Formula	System	Method	Remark	Result
HCHO on the (10-15) surface of ruthenium	-	rev-vdW-DF2	-	zero-point energy change on adsorption 0.05 eV; net Bader charge on the adsorbate -0.51 e; work function change on adsorption (one adsorbate per 1.35 nm²) 0.05 eV; highest harmonic wavenumber of the adsorbate 2949 cm-1
SiHF3 on the (321) surface of molybdenum	-	rev-vdW-DF2	some starts fell apart, so it may be short-lived	zero-point energy change on adsorption 0.01 eV; net Bader charge on the adsorbate -0.11 e; work function change on adsorption (one adsorbate per 1.11 nm²) -0.20 eV; highest harmonic wavenumber of the adsorbate 2296 cm-1
AlHCl2 on the (111) surface of copper	-	rev-vdW-DF2	-	zero-point energy change on adsorption 0.01 eV; net Bader charge on the adsorbate 0.11 e; work function change on adsorption (one adsorbate per 0.9 nm²) 0.47 eV; highest harmonic wavenumber of the adsorbate 1371 cm-1
BH3 on the (110) surface of tungsten	-	rev-vdW-DF2	-	zero-point energy change on adsorption 0.07 eV; net Bader charge on the adsorbate -0.74 e; work function change on adsorption (one adsorbate per 1.14 nm²) -0.10 eV; highest harmonic wavenumber of the adsorbate 2042 cm-1
TiF4 adsorbed on the TiSi2 (131) facet terminated by silicon and titanium (C54 structure, a axis shortest, c axis longest)	-	rev-vdW-DF2	some starts fell apart, so it may be short-lived	zero-point energy change on adsorption 0.01 eV; net Bader charge on the adsorbate -0.65 e; work function change on adsorption (one adsorbate per 1.11 nm²) 0.99 eV; highest harmonic wavenumber of the adsorbate 698 cm-1
AlClF2 adsorbed on Al-terminated Al3Ta(110)	-	rev-vdW-DF2	-	zero-point energy change on adsorption 0.01 eV; net Bader charge on the adsorbate -0.95 e; work function change on adsorption (one adsorbate per 1.4 nm²) 0.52 eV; highest harmonic wavenumber of the adsorbate 503 cm-1
SiBr3Cl adsorbate on the Si termination of hexagonal MoSi2(10-11)	-	rev-vdW-DF2	-	zero-point energy change on adsorption 0.02 eV; net Bader charge on the adsorbate -0.02 e; work function change on adsorption (one adsorbate per 1.07 nm²) -0.13 eV; highest harmonic wavenumber of the adsorbate 562 cm-1
HF adsorbed on Al-terminated RuAl(100)	-	rev-vdW-DF2	some starts fell apart, so it may be short-lived	zero-point energy change on adsorption 0.03 eV; net Bader charge on the adsorbate -0.19 e; work function change on adsorption (one adsorbate per 1.07 nm²) 0.50 eV; highest harmonic wavenumber of the adsorbate 3075 cm-1
CH3NCCH2 adsorbed at the Si-terminated (011) face of MnP-structured RhSi, with axes b < a < c	-	rev-vdW-DF2	-	zero-point energy change on adsorption 0.09 eV; net Bader charge on the adsorbate -1.04 e; work function change on adsorption (one adsorbate per 1.58 nm²) -0.55 eV; highest harmonic wavenumber of the adsorbate 3037 cm-1
C2H4 adsorbed on Si-terminated ZrSi2(021) (axes c < a < b)	-	rev-vdW-DF2	-	zero-point energy change on adsorption 0.03 eV; net Bader charge on the adsorbate -1.20 e; work function change on adsorption (one adsorbate per 0.92 nm²) -0.66 eV; highest harmonic wavenumber of the adsorbate 2966 cm-1
NiF2 adsorbed on Ni/Si-terminated NiSi(010) (axes b < a < c)	-	rev-vdW-DF2	some starts fell apart, so it may be short-lived	zero-point energy change on adsorption 0.03 eV; net Bader charge on the adsorbate -1.05 e; work function change on adsorption (one adsorbate per 1.16 nm²) 0.20 eV; highest harmonic wavenumber of the adsorbate 529 cm-1
EtCpH adsorbed on Al/Co-terminated CoAl(110)	EtCpH: 1-ethylcyclopentadiene	rev-vdW-DF2	-	zero-point energy change on adsorption -0.01 eV; net Bader charge on the adsorbate -0.80 e; work function change on adsorption (one adsorbate per 0.91 nm²) -1.12 eV; highest harmonic wavenumber of the adsorbate 3042 cm-1
CH3CCH adsorbed at the (011) face of IrSi with Si termination (axis convention b < a < c)	-	rev-vdW-DF2	-	zero-point energy change on adsorption 0.09 eV; net Bader charge on the adsorbate -1.30 e; work function change on adsorption (one adsorbate per 1.57 nm²) -0.21 eV; highest harmonic wavenumber of the adsorbate 3016 cm-1
SiH2Cl2 adsorbate on the Si termination of TiSi(210) (axis convention b < c < a)	-	rev-vdW-DF2	-	zero-point energy change on adsorption -0.02 eV; net Bader charge on the adsorbate -0.90 e; work function change on adsorption (one adsorbate per 0.97 nm²) 0.20 eV; highest harmonic wavenumber of the adsorbate 2146 cm-1
ScCp3 adsorbed on Al/Sc-terminated Al3Sc(111)	-	rev-vdW-DF2	-	zero-point energy change on adsorption 0 eV; net Bader charge on the adsorbate -0.20 e; work function change on adsorption (one adsorbate per 2.03 nm²) -1.04 eV; highest harmonic wavenumber of the adsorbate 3161 cm-1
cyclic surface species cyclo[CH(CH3)CH2CH2CH2CH2] on the mixed hafnium/nitrogen-terminated HfN(100) face	-	rev-vdW-DF2	the program warned about an electronic state	zero-point energy change on adsorption -0.03 eV; net Bader charge on the adsorbate -0.12 e; work function change on adsorption (one adsorbate per 1.03 nm²) -0.38 eV; highest harmonic wavenumber of the adsorbate 2998 cm-1